Relaxed structures from a DFT study of the reaction N-H* + SnMe4 → N-SnMe3* + CH4 (first ligand exchange) on β-Si3N4(0001) with 6.0 NH2 and 6.0 NH per nm²

They can include metastable forms, forms that only their symmetry keeps from distorting, and reference structures, such as a clean host or a free molecule. Many lattices were held, and may come from another functional. Learned potentials proposed many of the starting structures, and made any amorphous part.

A slab (3 C, 53 H, 69 N, 45 Si and 1 Sn atoms), relaxed in r2SCAN+rVV10 with the first 60 atoms held:
171
Lattice="13.1581 0 0 -6.5791 11.3953 0 0 0 27.5" pbc="T T F"
H 10.907 0.976 6
H 6.859 1.361 6
H 1.971 1.461 6
H 4.328 4.775 6
H 0.28 5.159 6
H 8.55 5.26 6
H -2.251 8.573 6
H 6.859 8.958 6
H 1.971 9.058 6
H 4.546 1.866 6.36
H -0.657 2.727 6.36
H 9.269 3.005 6.359
H -2.033 5.664 6.36
H 5.922 6.525 6.36
H 2.689 6.803 6.359
H 4.546 9.463 6.36
H -0.657 10.323 6.36
H -3.89 10.602 6.359
N 8.772 0 7.197
Si 10.487 0.212 7.197
Si 7.731 1.379 7.197
Si 1.52 2.207 7.197
N -0.203 2.392 7.197
N 4.609 2.426 7.197
N 8.752 2.779 7.197
N 2.193 3.798 7.197
Si 3.908 4.011 7.197
Si 1.152 5.177 7.197
Si 8.099 6.006 7.197
N -1.97 6.225 7.197
N 6.376 6.191 7.197
N 2.173 6.577 7.197
N -4.386 7.597 7.197
Si -2.672 7.809 7.197
Si 7.731 8.975 7.197
Si 1.52 9.804 7.197
N -0.203 9.989 7.197
N 4.609 10.023 7.197
N -4.406 10.375 7.197
N 4.386 0 8.649
N 10.985 1.02 8.649
N 1.97 1.372 8.649
N 6.783 1.406 8.649
Si 5.059 1.591 8.649
Si -1.152 2.42 8.649
Si 9.251 3.586 8.649
N -2.193 3.799 8.649
N 4.406 4.818 8.649
N 0.203 5.205 8.649
N 8.549 5.171 8.649
Si -1.52 5.389 8.649
Si 5.427 6.218 8.649
Si 2.672 7.384 8.649
N 4.386 7.597 8.649
N -2.173 8.617 8.649
N 1.97 8.969 8.649
N 6.782 9.003 8.649
Si 5.059 9.188 8.649
Si -1.152 10.017 8.649
Si -3.908 11.183 8.649
Si 10.493 0.199 10.101
Si 7.739 1.389 10.102
Si 1.506 2.207 10.101
N -0.219 2.391 10.093
N 4.617 2.413 10.094
N 8.76 2.791 10.093
N 2.193 3.798 10.133
Si 3.914 3.998 10.101
Si 1.16 5.189 10.101
Si 8.086 6.007 10.101
N -1.962 6.212 10.094
N 6.361 6.19 10.094
N 2.182 6.59 10.092
N -4.386 7.597 10.132
Si -2.664 7.798 10.101
Si 7.737 8.988 10.102
Si 1.505 9.802 10.106
N -0.219 9.989 10.094
N 4.617 10.009 10.094
N -4.399 10.389 10.093
N 2.193 11.393 10.135
N 4.384 0.001 11.643
N 10.992 1 11.554
N 1.951 1.374 11.554
N 6.795 1.422 11.556
Si 5.076 1.585 11.554
Si -1.163 2.408 11.554
Si 9.247 3.601 11.554
N -2.193 3.798 11.644
N 4.416 4.798 11.556
N 0.216 5.221 11.555
N 8.53 5.174 11.555
Si -1.505 5.385 11.555
Si 5.417 6.206 11.555
Si 2.669 7.401 11.551
N 4.387 7.597 11.645
N -2.166 8.6 11.555
N 1.944 8.969 11.563
N 6.793 9.02 11.557
Si 5.073 9.185 11.557
Si -1.163 10.008 11.555
Si -3.912 11.197 11.554
N -0.154 2.428 12.932
N 4.563 2.446 12.939
N 8.759 2.724 12.936
N -2.019 6.249 12.936
N 6.421 6.22 12.938
N 2.203 6.496 12.927
N -0.161 10.037 12.937
N 4.551 10.046 12.94
N -4.403 10.32 12.937
Si 10.473 0.23 13.018
Si 7.726 1.366 13.018
Si 1.538 2.205 13.017
Si 3.901 4.018 13.015
Si 1.148 5.152 13.014
Si 8.116 6.007 13.017
Si -2.684 7.823 13.015
Si 7.724 8.96 13.018
Si 1.533 9.804 13.04
N 8.77 0.002 13.194
N 2.197 3.792 13.182
N 8.77 7.596 13.18
H 4.136 1.812 13.617
H 9.526 2.666 13.609
H -0.492 3.109 13.614
H -2.443 5.616 13.617
H 2.988 6.401 13.577
H 6.087 6.907 13.615
H 4.114 9.414 13.612
H -3.641 10.269 13.615
H -0.501 10.727 13.609
H 1.887 7.917 14.239
N 10.927 1.152 14.403
N 6.725 1.311 14.43
N 2.097 1.37 14.423
N 4.34 4.926 14.423
N 0.148 5.1 14.421
N 8.678 5.174 14.423
N -2.241 8.73 14.414
N 2.044 8.912 14.411
N 6.716 8.893 14.422
H 1.789 0.416 14.55
H 11.909 1.365 14.515
H 6.055 2.062 14.542
H 8.38 4.215 14.546
H 5.322 5.137 14.545
H -0.522 5.849 14.538
H -1.262 8.954 14.531
H 6.038 9.636 14.532
H 10.516 0.835 15.27
H 7.241 1.151 15.286
H 2.024 1.902 15.281
H 3.923 4.585 15.28
H 0.651 4.915 15.28
H 8.603 5.702 15.282
H -2.66 8.416 15.28
H 7.209 8.709 15.286
H -0.574 10.636 16.113
Sn 1.79 9.262 16.403
H 4.221 10.498 16.59
H 2.937 6.827 16.688
C -0.17 10.012 16.912
H 9.532 0.275 17.042
H -0.851 9.176 17.089
C 3.284 10.633 17.134
H 1.226 6.699 17.15
C 2.128 7.308 17.243
H -0.104 10.607 17.826
H 3.464 10.429 18.192
H 2.403 7.368 18.297
